MoN (space group Pnma), interstitial Br, most stable site, Br takes a site of N and pushes that atom out, Br next to 6 Mo and 8 N, host N displaced off the lattice sites; r2SCAN; vibrational energy ħω of Br in the fixed host (lowest of three modes) 33 meV; vibrational energy ħω of Br in the fixed host (middle of three modes) 35 meV; vibrational energy ħω of Br in the fixed host (highest of three modes) 35 meV
Al2Au (space group Fm-3m, #225), bromine interstitial (Br_i), ground-state configuration, 4 Al and 1 Au around Br, matrix Au forced out of lattice positions; r2SCAN; vibrational energy ħω of Br in the fixed host (lowest of three modes) 12 meV; vibrational energy ħω of Br in the fixed host (middle of three modes) 12 meV; vibrational energy ħω of Br in the fixed host (highest of three modes) 17 meV
VSi2 (space group P6222, #180), bromine interstitial (Br_i), lowest-energy site, Br kicks out Si and occupies its site, Br coordinated by 5 V and 9 Si, host Si displaced off-lattice; r2SCAN; vibrational energy ħω of Br in the fixed host (lowest of three modes) 23 meV; vibrational energy ħω of Br in the fixed host (middle of three modes) 23 meV; vibrational energy ħω of Br in the fixed host (highest of three modes) 26 meV